DFT results

compound & space group & functional & remark & result \\
\hline
ScAgSn & P6$_3$mc, #186 & r²SCAN & - & CIE 1976 lightness 77; a* 3; CIELAB b* (+ yellow, − blue) 4; C*$_{ab}$ 5 \\
Zr4SnTe5 & C2/m & r²SCAN+rVV10 & - & unscreened Drude plasma frequency ħω_p 2.93 eV; minimum principal-axis bare plasma energy ħω_p,min 1.78 eV; lowest plasmon energy 16.79 eV; solar absorptance α$_s$ (opaque) 57 %; daylight transmission at 10 nm thickness 37 %; width of the photon-energy range with hyperbolic dispersion 0.00 eV \\
Sc$_2$Rh$_5$AgB$_2$ & P4/mbm, #127 & r²SCAN & - & magnitude of e²qQ/h at the B site 0.474 MHz; highest B NQR frequency 0.245 MHz \\
Ba2AcSbO6 & C2/m & HSE & - & calculated E$_g$ (direct) 5.61 eV; calculated SOC-corrected band gap 5.17 eV; calculated spin-orbit-corrected direct band-gap energy 5.62 eV \\
Gd$_2$GeWO$_8$ & I-4, #82 & r²SCAN & - & Ge 4p PDOS per atom integrated over occupied states 0.9; occupied Ge 4p band centre relative to the VBM -3.31 eV; W 5d PDOS per atom integrated over occupied states 3.1; occupied W 5d band centre relative to the VBM -4.77 eV; O 2p PDOS per atom integrated over occupied states 4.9; occupied O 2p band centre relative to the VBM -2.38 eV \\
C12H15Cl2O4P & P21 & r²SCAN+rVV10 & - & m$_e$* (DOS) 8.4 m₀; electron effective density of states (Nc) at 300 K 6.1e+20 cm^-3; energy difference between the first and second conduction bands 0.00 eV; effective mass of a hole (m*$_h$) 16 m₀; hole DOS effective mass 15 m₀; N$_V$ (300 K) 1.5e+21 cm^-3 \\
MnTi$_2$NbO$_8$ & Cmmm, #65 & r²SCAN+U & - & elastic modulus c$_{44}$ 94.6 GPa; elastic modulus c$_{55}$ 74.6 GPa; elastic modulus c$_{66}$ 36.5 GPa \\
In$_2$ZrI$_4$Cl$_2$ & C2/m, #12 & r²SCAN+rVV10 & - & effective hole mass parallel to b 1.2 m₀; hole effective mass at 12 degrees from the direction perpendicular to the ab plane 1.3 m₀; hole effective mass at 12° from the a axis 2.4 m₀ \\
SrBiO$_2$F & P2$_1$/m, #11 & r²SCAN & - & Pugh's ductility index (B/G) 2.08; longitudinal speed of sound 3.39 km s⁻¹; shear sound velocity 1.84 km s⁻¹; average elastic wave velocity v$_m$ 2.05 km s⁻¹; Debye temperature 229 K; minimum lattice thermal conductivity κ$_{min}$ 0.55 W m-1 K-1 \\
Ba$_6$Ge$_2$NF & P2$_1$/c, #14 & r²SCAN+rVV10 & - & avg. Bader vol. (Ba) 30.1 Å³; avg. Bader vol. (Ge) 50.9 Å³; avg. Bader vol. (N) 18.4 Å³; avg. Bader vol. (F) 15.2 Å³ \\
Li2PbMgCl6 & R3 & HSE & - & calculated E$_g$ (direct) 5.20 eV; calculated SOC-corrected band gap 4.54 eV; calculated spin-orbit-corrected direct band-gap energy 4.56 eV \\
Sc5AlSb2 & I4/mcm & r²SCAN & - & Al magnetic moment -0.04 μ_B; Sb magnetic moment -0.05 μ_B \\
ordered VW$_{1.5}$Mo$_{1.5}$ & Immm, #71 & r²SCAN & - & incompressibility 271 GPa \\
Ti$_3$Ta$_2$B$_6$ & Cmmm, #65 & r²SCAN & - & B–B nearest-neighbor distance 1.75 Å; shortest Ti–B bond length 2.36 Å; shortest Ta–B bond length 2.37 Å \\
Sc$_2$HfIr & Cmcm, #63 & r²SCAN & - & elastic modulus c$_{44}$ 11.5 GPa; elastic modulus c$_{55}$ 51.8 GPa; elastic modulus c$_{66}$ 59.5 GPa \\
NiAlSi & Pnma & r²SCAN & - & plasma frequency ω$_p$ 6.35 eV; v$_F$,rms 8.31 ×10⁵ m/s; ρ$_0$ × λ 10.7 ×10⁻¹⁶ Ω m²; ω$_p$,min 5.53 eV; maximum plasma frequency 7.12 eV; electrical resistivity times electron mean free path (ρ·λ) for transport along the best axis 8.84 ×10⁻¹⁶ Ω m² \\
Yb$_2$Zn$_{17}$ & R-3m, #166 & r²SCAN & - & Yb 5d PDOS per atom integrated over occupied states 3.2; occupied Yb 5d band centre relative to E$_F$ -2.90 eV; Yb 4f PDOS per atom integrated over occupied states 13.7; occupied Yb 4f band centre relative to E$_F$ -0.31 eV; Zn 3d PDOS per atom integrated over occupied states 10; occupied Zn 3d band centre relative to E$_F$ -7.74 eV \\
AcCdSbO & P4/nmm & r²SCAN & - & Ac 6d PDOS per atom integrated over occupied states 1.3; occupied Ac 6d band centre relative to the VBM -3.98 eV; Ac 5f PDOS per atom integrated over occupied states 0.4; occupied Ac 5f band centre relative to the VBM -3.41 eV; Cd 4d PDOS per atom integrated over occupied states 10; occupied Cd 4d band centre relative to the VBM -9.35 eV \\
BaRhGa & P213 & r²SCAN & - & plasma frequency ω$_p$ 1.95 eV; v$_F$,rms 2.54 ×10⁵ m/s; ρ$_0$ × λ 35.7 ×10⁻¹⁶ Ω m² \\
PrIr2B2 & Fddd, orthorhombic & r²SCAN & - & unscreened Drude plasma frequency ħω_p 3.93 eV; minimum principal-axis bare plasma energy ħω_p,min 3.16 eV; lowest plasmon energy 12.51 eV; solar absorptance α$_s$ (opaque) 52 %; daylight transmission at 10 nm thickness 35 %; width of the photon-energy range with hyperbolic dispersion 0.00 eV \\
MnPd2Zn & P4/mmm & r²SCAN + spin-orbit coupling & - & magnetic anisotropy energy density -0.35 MJ/m³; MAE -0.13 meV per magnetic atom; spin magnetisation 0.95 T \\
NdBrF$_2$ & R-3m, #166 & r²SCAN+rVV10 & 4f levels left out & E_above_hull 0.0 meV atom⁻¹; mass per unit volume 5.73 g cm⁻³ \\
KTlPb$_2$Cl$_8$ & P2/m, #10 & r²SCAN+rVV10 & - & energy offset between the first and second valence bands 0.38 eV \\
CaHfRh & P4/nmm, #129 & r²SCAN & - & Im ε$_{inter}$ at ħω = 0.5 eV 28; Im ε$_{inter}$ at ħω = 0.75 eV 16; Im ε$_{inter}$ at ħω = 1 eV 14; Im ε$_{inter}$ at ħω = 1.25 eV 22; Im ε$_{inter}$ at ħω = 1.5 eV 25; Im ε$_{inter}$ at ħω = 2 eV 15 \\